DFT results

4H-carborundum, chlorine substitutional on carbon paired with a titanium substitutional on silicon, 4H polytype, charge 0, spin 1/2, on the quasi-cubic site of C and the quasi-cubic site of Si, about Cs symmetry, nucleus: C with 3 Si at 1.84 to 1.87 Å and 1 Ti at 1.96 Å, 1.96 Å from the atom with the most spin | PBEsol on HSE06 geometries (remark: the ground state is unsure) | ¹³C isotropic hyperfine parameter a_iso: -7.05 MHz | dipolar part of the ¹³C hyperfine interaction, (A∥ − A_iso)/2: 0.61 MHz | ∫(ρ↑ − ρ↓) dV over the atom's Voronoi cell: -0.004 electrons
diamond (carbon), boron on a lattice site paired with silicon on a lattice site, charge 0, spin 1/2, about C3v symmetry, nucleus: C with 3 C at 1.53 to 1.55 Å and 1 B at 1.54 Å, 1.54 Å from the atom with the most spin, mean of 3 alike | r²SCAN on HSE06 geometries (remark: in a test radical the isotropic part was over 25% off the all-electron value) | ¹³C isotropic hyperfine parameter a_iso: 1.85 MHz | dipolar part of the ¹³C hyperfine interaction, (A∥ − A_iso)/2: 5.51 MHz
sapphire (aluminum(III) oxide), carbon substitutional on aluminum paired with a zirconium substitutional on aluminum, charge +1, spin 1/2, about C3 symmetry, nucleus: C with 3 O at 1.39 Å, part of the defect and with the most spin | DFT-HSE06 (remark: this charge is never the stable one) | ¹³C isotropic hyperfine parameter a_iso: 494 MHz | dipolar part of the ¹³C hyperfine interaction, (A∥ − A_iso)/2: 75.7 MHz | ∫(ρ↑ − ρ↓) dV over the atom's Voronoi cell: 0.674 electrons | atomic s spin population ρs (PAW sphere): 0.076 electrons | p-orbital spin population in the atom's PAW sphere: 0.377 electrons
polar orthorhombic hafnium(IV) oxide (space group #29), carbon substitutional on oxygen paired with a lanthanum substitutional on hafnium, charge 0, spin 1/2, on the O site with 4 Hf at a mean 2.18 Å, about C1 symmetry, nucleus: C with 1 O at 1.41 Å, 3 Hf at 2.14 to 2.57 Å and 1 La at 2.58 Å, part of the defect and with the most spin | r²SCAN on HSE06 geometries (remark: the electron may be partly the host's own; in a test radical the isotropic part was over 25% off the all-electron value) | ¹³C isotropic hyperfine parameter a_iso: 91.3 MHz | dipolar part of the ¹³C hyperfine interaction, (A∥ − A_iso)/2: 58.5 MHz